Q: What does r2SCAN meta-GGA give for Mn9 Sn8 Sr2 [Cm] (remark: the magnetic order is undecided)?
A: The highest magnetic moment on any atom is 3.89 Bohr magnetons, the J_s is 0.10 T, the abs(P(E_F)) is 20 % and the energy by which FM order is favored over the best competing order is -38 meV per magnetic atom.

Task: estimate the r2SCAN meta-GGA result for Fe5 P1 Si2 [Cmcm].
Answer: highest magnetic moment on any atom 2.27 Bohr magnetons, J_s 0.00 T, abs(P(E_F)) 0.0 % and energy by which FM order is favored over the best competing order -6 meV per magnetic atom

Q: What does r2SCAN+U give for Co1 Li1 Mn1 O4 [P4122] (remark: the magnetic order is undecided)?
A: The highest magnetic moment on any atom is 2.65 Bohr magnetons, the J_s is 0.54 T and the energy by which FM order is favored over the best competing order is 0.0 meV per magnetic atom.

As measured, Cl5 Co1 Cs3 (I4/mcm) has an ordered moment of 3.2 μB (tetragonal, for Co, neutron diffraction).
Task: estimate the r2SCAN+U result for Cl5 Co1 Cs3 [I4/mcm] (remark: the magnetic order is undecided).
Answer: highest magnetic moment on any atom 2.58 Bohr magnetons, J_s 0.11 T and energy by which FM order is favored over the best competing order 0.0 meV per magnetic atom